Simulation summary

- monoclinic Ba3Pb2SnS6 (C2, no. 5): PET-MAD-S 1.6 (machine-learned potential) largest normal-mode wavenumber at the simulation cell's Brillouin-zone center 242.0 cm-1, E_mix (ref. Ba5SnS6 and Pb5SnS6, both C2/m) 0.072 meV per atom
- c-ZrO2: MACE-MPA-0 (machine-learned potential) largest normal-mode wavenumber at the simulation cell's Brillouin-zone center 644.8 cm-1
- orthorhombic WAlSe3S (Amm2, no. 38): SOGGA largest normal-mode wavenumber at the simulation cell's Brillouin-zone center 401.3 cm-1
- tetragonal Cs2Ca2SbAs (P4mm, no. 99): DFT-r2SCAN largest normal-mode wavenumber at the simulation cell's Brillouin-zone center 235.4 cm-1
- CsKNaLiTe2 (Pmm2): DFT-r2SCAN largest normal-mode wavenumber at the simulation cell's Brillouin-zone center 257.7 cm-1, E_mix (ref. CsKNa2Te2 and CsKLi2Te2, both P4mm) 18.09 meV per atom
- triclinic Mn3HgTe4 (P1, no. 1), [010] axis strained uniaxially by +3%: PET-OMat-S (machine-learned potential) largest normal-mode wavenumber at the simulation cell's Brillouin-zone center 177.4 cm-1
- Cs2BaSrCl6 (P4/m): BEEF-vdW largest normal-mode wavenumber at the simulation cell's Brillouin-zone center 218.9 cm-1
- tetragonal CoNi3Te4O4 (I4mm, no. 107): DFT-r2SCAN (remark: doubtful) largest normal-mode wavenumber at the simulation cell's Brillouin-zone center 592.3 cm-1
- monoclinic Li3Cr2MoO6 (C2/m, no. 12): DFT-PBEsol (remark: doubtful) largest normal-mode wavenumber at the simulation cell's Brillouin-zone center 599.9 cm-1, largest local magnetic moment (spin contribution) 2.101 μB
- monoclinic Ca3Nb2O8 (C2/m, no. 12): PET-OMat-S (machine-learned potential) largest normal-mode wavenumber at the simulation cell's Brillouin-zone center 861.4 cm-1
- CaO: DFT-r2SCAN largest normal-mode wavenumber at the simulation cell's Brillouin-zone center 397.9 cm-1
- orthorhombic Hg2SeS (Cmmm, no. 65): PBEsol+D3 largest normal-mode wavenumber at the simulation cell's Brillouin-zone center 299.2 cm-1, E_mix (ref. HgS and HgSe, both P42/mnm) 2.620 meV per atom
- monoclinic Mg2Zn3HgO6 (C2, no. 5): MACE-MPA-0 (machine-learned potential) largest normal-mode wavenumber at the simulation cell's Brillouin-zone center 509.4 cm-1
- monoclinic Ag2SiTe3 (Cm, no. 8): DFT-r2SCAN largest normal-mode wavenumber at the simulation cell's Brillouin-zone center 367.3 cm-1
- Ba4AsBrCl4 (Cm): DFT-r2SCAN largest normal-mode wavenumber at the simulation cell's Brillouin-zone center 187.9 cm-1, E_mix (ref. Ba4AsBr5 and Ba4AsCl5, both Immm) 2.824 meV per atom
- orthorhombic ScAlRh2 (Immm, no. 71): SevenNet-l3i5 (machine-learned potential) largest normal-mode wavenumber at the simulation cell's Brillouin-zone center 305.1 cm-1
- B2 CoHf (Pm-3m): MACE-MPA-0 (machine-learned potential) largest normal-mode wavenumber at the simulation cell's Brillouin-zone center 144.0 cm-1
- tetragonal GaP (P4_2/mnm, no. 136): DFT-r2SCAN largest normal-mode wavenumber at the simulation cell's Brillouin-zone center 398.6 cm-1
- monoclinic MgTlInCl4 (Cm, no. 8): DFT-r2SCAN largest normal-mode wavenumber at the simulation cell's Brillouin-zone center 291.6 cm-1, E_mix (ref. MgTl2Cl4 and MgIn2Cl4, both C2/m) 3.044 meV per atom
- orthorhombic HfScTa2Ga2 (Imma, no. 74): PET-OMat-S (machine-learned potential) largest normal-mode wavenumber at the simulation cell's Brillouin-zone center 229.6 cm-1, E_mix (ref. ScTaGa and HfTaGa, both P4/nmm) 2.358 meV per atom
- monoclinic Al3GaTiO8 (Cm, no. 8): DFT-r2SCAN largest normal-mode wavenumber at the simulation cell's Brillouin-zone center 882.6 cm-1, E_mix (ref. Ga4TiO8 and Al4TiO8, both C2/m) 6.104 meV per atom
- V2MnIr2Ru (I4mm): PET-OMat-S (machine-learned potential) largest normal-mode wavenumber at the simulation cell's Brillouin-zone center 248.9 cm-1
- tetragonal CdHg3Tl4Cl4 (I-42m, no. 121): PET-OMat-S (machine-learned potential) largest normal-mode wavenumber at the simulation cell's Brillouin-zone center 111.7 cm-1, E_mix (ref. HgTlCl and CdTlCl, both P4/nmm) -1.842 meV per atom
- orthorhombic KLi2Bi (Pmmn, no. 59): DFT-HSE06 largest normal-mode wavenumber at the simulation cell's Brillouin-zone center 380.5 cm-1